Formula & Space group & Functional & Remark & Mixing energy relative to SrCaO$_2$ and SrCaS$_2$ in the I41/amd structure [meV per atom] \\
\hline
Ca$_2$Sr$_2$S$_3$O & Imm2 & vdW-DF-C09 & doubtful: the cell and its end members may not have kept one structure & 119.8 \\